Crystal	Symmetry	Functional	Result	experimental value
Nd2O3	P-3m1	HSE06	mass density 7.25 g/cm³; energy relative to the most stable decomposition products 27 meV/atom	density = 7.24 g/cm³ (293 K)
CaTl2Te2	#164	HSE06	theoretical direct gap E_g^dir 1.81 eV; theoretical E_gap with SO coupling 0.58 eV	-